[r2SCAN+D3(BJ)] Hf2TaSSe5 (Cm), sheet, 1L nanosheet: cleavage energy Ecl = 0.38 J m-2
[HSE06 hybrid DFT] SrLaNiO4(100) (I4mm), 7.6 Å thick layer: calculated band-gap energy = 0.00 eV
[HSE06 hybrid DFT] Ca4La2As3O2 (I4/mmm), neutral O_i, 44-atom cell, chemical potentials of the pure elements (remark: doubtful: it includes the strain energy of another functional's geometry): formation enthalpy = -4.97 eV
[PET-OMat-S (machine-learned potential)] LaPd8In2 (P-1): lowest ω_opt(Γ) (< 0 if imaginary) = 56.17 1/cm